Calculated properties

LAK on r²SCAN geometries predicts that an In atom (bonded to 5 O; to 6 O without the defect; 2.39 Å from the defect) at an O vacancy (charge +2; the missing O was bonded to 2 In and 1 Ga; nearest metals In at 2.2 Å, In at 2.4 Å, Ga at 2.8 Å, Ga at 3.1 Å and Ga at 3.4 Å) in In-Ga-O in the amorphous phase (In:Ga at. ratio 1:1) (remark: such values missed their lab check, which had only other elements; a learned potential made the glass; includes a lasting rearrangement of the glass) has a ¹¹⁵In nuclear quadrupole coupling constant (C_Q) of -426 MHz.

rev-vdW-DF2//r²SCAN+rVV10 gives the reaction O-H* + HfCl4 → O-HfCl3* + HCl at a full inhibitor layer of butanethiol (bound by BuSH + OH* → C4H9S* + H2O; 3.3 per nm²), less one molecule per cell, on a-HfO₂ with a surface OH coverage of 6.7 per nm² (1.19 nm² periodic slab model) (remark: not checked against measurements; an unconfirmed saddle; one patch of a glass that a learned potential made) a TS energy relative to separated reactants of -0.70 eV, a surface reaction barrier starting from the adsorbed state of 0.80 eV and a change in transition-state energy due to the inhibitor (inhibited − uninhibited, most favorable site on each) of 0.61 eV.

HSE06-D3(BJ)//r²SCAN+rVV10 gives the reaction SiH3* + H* → SiH2* + H2(g) (elimination from an adsorbed fragment; the group's H leaves with the other site's H) at the two atoms of one dimer (Si-SiH3 and Si-H) on otherwise hydrogen-terminated Si(001) 2x1 surface (2.36 nm² simulation cell) (remark: not checked against measurements) an activation energy barrier (E_a) of 2.75 eV and a maximum uphill energy along the full pathway through desorption, from any state to any later one of 2.75 eV.

rev-vdW-DF2 with spin-orbit coupling gives bilayer HfSe₂ at 0° twist with the stacking sequence AbC AbC (stacking written from the bottom layer up, anion sites capitalized) (remark: not checked against measurements) an absolute Γ-point VBM position (referenced to the vacuum above) of -5.445 eV, a VBM weight on layer 1 from the bottom of 50 %, a VBM weight on layer 2 from the bottom of 50 %, a conduction band minimum at M relative to the top vacuum level of -5.215 eV, a CBM weight on layer 1 from the bottom of 50 % and a CBM weight on layer 2 from the bottom of 50 %.

scalar-relativistic r²SCAN predicts that the Nb–Hf pair (neutral atoms, isolated) (pair potential normalized to the Coulomb repulsion of the bare nuclei, lowest electronic state obtained) (remark: not checked against measurements) has an interatomic screening function at 0.8 Å separation of 0.0110, an interatomic screening function at 0.9 Å separation of 0.00744 and an interatomic screening function at 1 Å separation of 0.00498.

harmonic transition-state theory on rev-vdW-DF2 predicts that SiHOH* → SiOH* + H* on Ru/Si-terminated RuSi(110) with the CsCl structure (remark: this method missed its lab check on barriers) has a log10 k_f(200 °C) in s⁻¹ of 6.8, a log10 k_f(300 °C) in s⁻¹ of 7.9, a log10 k_f(400 °C) in s⁻¹ of 8.7 and a log10 of the reverse rate coefficient in s⁻¹ per surface site at 300 °C, for unit coverages of the reacting species of 6.8.

DD-PBE0 on HSE06 geometries gives a vacancy of O in Si2N2O [Cmc21] (charge -1, spin 1/2, about C1 symmetry, nucleus: Si with 1 O at 1.64 Å and 3 N at 1.72 to 1.74 Å, 3.18 Å from the atom with the most spin) (remark: the isotropic part lacks core polarization) a Si-29 contact hyperfine constant of -57.9 MHz and an anisotropic HF interaction constant b for ²⁹Si (defined by A∥ = a + 2b) of -2.16 MHz.

LAK on r²SCAN geometries predicts that an In atom (neighbours O at 2.09, 2.13, 2.15, 2.60 and 2.61 Å; nearest metal Zn at 3.04 Å; 2.01 Å from the defect) with the most spin in its sphere at an O vacancy (charge +1; the missing O was bonded to 2 In and 2 Zn; nearest metals Zn at 1.8 Å, Zn at 1.9 Å, In at 2.0 Å, In at 2.4 Å and Ga at 3.7 Å) in amorphous multicomponent oxide with In, Ga and Zn cations in a mole ratio of 2:1:1 (remark: not checked against measurements; a learned potential made the glass; it may ionize in a larger cell; the isotropic part lacks core polarization; this form is never the stable one in HSE06) has an isotropic ¹¹⁵In HFCC of 1818 MHz, a weakest principal hyperfine coupling to the indium-115 nucleus of 1774 MHz, an intermediate-magnitude principal value of the ¹¹⁵In hyperfine tensor of 1778 MHz and a ¹¹⁵In hyperfine coupling tensor principal component (largest in magnitude) of 1902 MHz.

HSE06 ΔSCF on r²SCAN+rVV10 geometries predicts that a surface Zr atom (bonded to 6 O, and to Cl of the adsorbate; 1.0 Å below the adsorbate-free surface's top heavy atom; one of 2 alike) beside intact adsorbed MoO2Cl2 on pristine monoclinic ZrO₂(1̄11) (adsorbed at a surface density of 0.75 × 10¹⁴ per cm²) (remark: its lab check passed, but had no case like this; at best metastable, as a reacted form is lower; less sure for a transition metal in a compound) has a zirconium 3d5/2 core-electron binding energy shift (ΔCEBE) from the same level in the substrate of 0.08 eV.

r²SCAN+rVV10 predicts that ZB Al₀.₆₇Sc₀.₃₃N containing 16.7% lanthanum (cation basis) (fully relaxed, single Al₂₄Sc₁₆La₈N₄₈ SQS) has a Bader charge of Al (average) of 2.47 e, a Bader charge of Sc (average) of 1.85 e, a Bader charge of La (average) of 1.78 e and a Bader charge of N (average) of -2.15 e.

hybrid DFT (HSE06) gives interstitial Na (Naᵢ) in tetragonal perovskite TiBaO₃ (μ_i = μ_i(pure element) for every species) (remark: the perfect host is probably unstable at 0 K; a lower state may be missing; not checked against measurements) an E_form (E_F at midgap) of 1.52 eV, a preferred defect charge q with the electron chemical potential at mid-gap of 1 e and an E_f(q = +1, E_F = E_VBM) of -0.17 eV.

r²SCAN on HSE06 geometries predicts that the O self-interstitial (Oᵢ) in ZrHfO₄ [Pc, #7] (polar orthorhombic phase, Hf and Zr in alternate (001) planes, charge +1, spin 1/2, about C1 symmetry, nucleus: O with 1 O at 1.31 Å, 1 Hf at 2.14 Å and 1 Zr at 2.21 Å, part of the defect and with the most spin) (remark: this charge is never the stable one; in a test radical the isotropic part was over 25% off the all-electron value) has a Fermi contact hyperfine coupling a_iso of ¹⁷O of -61.0 MHz and a ¹⁷O anisotropic hfi parameter (A∥ − a)/2 of -80.9 MHz.

ωB97X-D3(BJ) gives the gas-phase formation of Rh(NH₂NH)Cl₂ and HCl from RhCl₃ and N₂H₄ by protonolysis a length of the hydrogen–nitrogen bond that reacts in the second reactant of 1.02 Å and a Mayer bond order (MBO) of the reactive H–N bond in the second reactant of 0.99.

HSE06 on r²SCAN geometries gives SnO2 (P42/mnm) with Mo on 4.17% of the Sn sites (1.1×10²¹ cm⁻³) (periodic array of neutral dopants, at the undoped r2SCAN lattice, no spin-orbit coupling) (remark: not checked against measurements; other states lie between the host-like edges) a calculated bandgap from the top of the filled bands to the bottom of the empty bands in the doped cell, on the sampled k-mesh of 0.755 eV.

rev-vdW-DF2 with HSE06 band edges gives a P atom occupying a Si lattice site (PSi) in β-Si₃N₄ [P6₃/m, #176] (μ_i = μ_i(pure element) for every species) (remark: not checked against measurements) an E_form (E_F at midgap) of 3.02 eV and a preferred defect charge q with the electron chemical potential at mid-gap of 1 e.

HSE06 band edges on the r²SCAN+rVV10 line-up predicts that a shorted capacitor of wurtzite Al0.67Sc0.33N (0001) between Zr-ended ZrB2(0001) electrodes (8 cation planes thick, ordered alloy with zigzag chains of the rarer cation, AlB2-type ZrB2 strained to fit the film, abrupt single-domain model) (remark: this method missed its lab check; carriers spilled into the film in r2SCAN+rVV10, so barriers and fields reflect a pinned band edge, not the interface) has an n-type Schottky barrier with polarisation pointing away from the interface of -0.04 eV, an electron Schottky barrier height with polarization pointing toward the interface of 1.50 eV, a Φ_p (P pointing away from the interface) of 4.39 eV and a hole barrier height for polarization directed toward the interface of 2.84 eV.